Simulation summary

DD-PBE0 on HSE06 geometries run on ferroelectric orthorhombic hafnium oxide, missing oxygen atom (v_O), charge +1, spin 1/2, on the O site with 3 Hf at a mean 2.10 Å, about C1 symmetry, nucleus: Hf with 6 O at 2.01 to 2.22 Å, 3.95 Å from the atom with the most spin (remark: hardly checked against measurements for such a metal; the electron may be partly the host's own; the orbital term is left out, and may be large; the isotropic part lacks core polarization) finished: ¹⁷⁷Hf isotropic hyperfine parameter a_iso = 55.0 MHz, dipolar ¹⁷⁷Hf hyperfine coupling constant T (A∥ = a_iso + 2T) = 7.56 MHz